Simulation summary

Crystal, Symmetry, Case, Method, Remark, Result
Ti₄CN₃, No. 166, "(112̄0) slab, thickness t = 6.0 Å", DFT (PBEsol), -, electronic DOS in a window of about ±0.2 eV centered on the Fermi energy 0.499 states/eV per atom
In₂GaAlS₆, No. 146, -, DFT (PBEsol), -, cell parameter a 6.324 Å; c-axis length 16.90 Å
SbTe₂, No. 164, "neutral tellurium-on-antimony antisite (Te_Sb), 27-atom supercell", WC, -, electronic DOS in a window of about ±0.4 eV centered on the Fermi energy 0.512 states/eV per atom
MgCdZn₂O₄, No. 156, -, hybrid DFT (HSE06), -, calculated minimum direct energy gap 2.001 eV
HfTi₅N₆, No. 12, "(100) slab, thickness t = 13.6 Å", optB88-vdW, -, electronic DOS in a window of about ±0.2 eV centered on the Fermi energy 0.422 states/eV per atom
HgZnS2, P3m1, "Al substituting for Zn, 1 in 9", DFT (PBEsol), -, cell parameter a 3.954 Å; c-axis length 6.633 Å; average distance from the dopant site to its 4 nearest neighbors 2.312 Å; change in average atomic volume 1.190 %
CsK2Na, P4/mmm, -, MACE-MPA-0 (machine-learned potential), -, shear modulus (VRH average) 0.75 GPa; Young's modulus E in the Hill approximation 2.10 GPa; second-order elastic constant C11 3.79 GPa; second-order elastic constant C12 3.42 GPa; second-order elastic constant C13 3.91 GPa; second-order elastic constant C33 5.35 GPa
Mo₂V₂SeTe₇, No. 156, "iron-for-molybdenum substitution (Fe_Mo) (site 1 of 2), 25% Fe-doped", hybrid DFT (HSE06), -, total magnetization of the cell 6.038 μ_B; highest spin moment of any atom 2.797 μ_B
NbPSe, Immm, "(100) surface, 8.6 Å film", DFT (r2SCAN), -, electronic DOS in a window of about ±0.2 eV centered on the Fermi energy 0.462 states/eV per atom
Ga3AlAs4, P-4m2, "Sn substituting for Ga (site 2 of 2), under +1% of biaxial strain in the (001) plane, 8.33% Sn", DFT (PBEsol), -, cell parameter a 4.066 Å; average distance from the dopant site to its 4 nearest neighbors 2.631 Å; change in average atomic volume 1.476 %
LaSb₂, No. 64, -, DFT (PBEsol), -, volume 29 A^3/atom
defect chalcopyrite ZnGa₂Se₄, -, -, DFT (r2SCAN), -, mh* (harmonic average over directions) 0.349 m0; highest Γ-point phonon frequency of the simulation cell 254.1 cm⁻¹
In6WO12, R-3, -, DFT (r2SCAN), doubtful: it includes the strain energy of another functional's geometry, formation energy -2.0 eV/atom
AlNbO₄, No. 4, "(100) slab, thickness t = 4.9 Å", DFT (r2SCAN), -, specific surface energy 1.1 J m⁻²
SnSi₄C₂Ge₃, No. 8, "bismuth-for-germanium substitution (Bi_Ge) (site 3 of 3), on 1 of 9 sublattice sites", GFN1-xTB (tight binding), -, electronic DOS in a window of about ±0.4 eV centered on the Fermi energy 0.131 states/eV per atom
RuCoAl2, P4/mmm, -, DFT (PBEsol), -, formation energy -0.6 eV/atom
Mg₂HgS₂Se, No. 156, "antimony-for-selenium substitution (Sb_Se), on 1 of 4 sublattice sites", RPBE, "doubtful: the moment doesn't fit the electron count, so bands are partly filled on this k-mesh", calculated largest energy gap near the Fermi level 0.519 eV; calculated HOMO-LUMO gap 0.000 eV
Ni₃Sn₂Sb₂, No. 12, -, DFT (PBEsol), -, electronic DOS in a window of about ±0.2 eV centered on the Fermi energy 0.396 states/eV per atom
HfWO₄, No. 22, -, DFT (PBE), -, cell parameter a 5.701 Å; b lattice parameter 5.703 Å; c-axis length 9.436 Å; density 9.231 g/cm^3; mean nearest-neighbour distance 2.027 Å; mean separation ⟨d⟩ between hafnium and its 6 closest neighbors 2.100 Å
LiMg7, P-6m2, "(11-20) surface, 6.3 Å film", DFT (PBEsol), -, work function 3.3 eV
TiTaCN, No. 160, -, DFT (PBEsol), -, volume 10 A^3/atom
Sr4PtAu3As4, P63/mmc, "neutral H interstitial, 24-atom cell", DFT (PBE), -, displacement d_max of the most displaced host atom 0.205 Å
Zr₂CS MAX phase, -, "chlorine-for-sulfur substitution (Cl_S), 25% Cl-doped", DFT (PBEsol), -, electronic DOS in a window of about ±0.4 eV centered on the Fermi energy 0.303 states/eV per atom
Ga₂Al₃AsSb₄, No. 160, -, PBEsol+D3, doubtful: it includes the strain energy of another functional's geometry, formation energy -0.2 eV/atom
AlYO₃, No. 156, "(112̄0) slab, thickness t = 9.9 Å", DFT (PBE), -, IP 4.6 eV
HfZrN₂, No. 166, -, DFT (PBEsol), -, electronic DOS in a window of about ±0.2 eV centered on the Fermi energy 0.314 states/eV per atom; average Fermi velocity 8.379 10⁵ m/s
W₂S₃Se, No. 8, "freestanding sheet, thickness 1 layer", HSE06@PBE, -, calculated band-gap energy 2.4 eV
fcc Ag, -, "copper on a lattice site (Cu_Ag), on 1 of 27 sublattice sites", DFT (PBEsol), -, cell parameter a 4.038 Å; average distance from the dopant site to its 12 nearest neighbors 2.824 Å; change in average atomic volume -1.061 %
Pd₂Si, No. 157, "neutral missing silicon atom (V_Si) (site 1 of 2), 27-atom supercell", DFT (PBE), -, electronic DOS in a window of about ±0.4 eV centered on the Fermi energy 0.325 states/eV per atom
MnS₂, No. 2, -, PBE+D3(BJ), doubtful: the gap is so narrow that the bands may be inverted, electron band mass 3.92 m0
ScZnAlO4, R3m, "(11-20) surface, 4.8 Å film", DFT-LDA, -, E_vac − E_CBM 3.1 eV
YNbO₄, No. 13, "(001) slab, thickness t = 7.9 Å", MACE-MPA-0 (machine-learned potential), -, specific surface energy 0.8 J m⁻²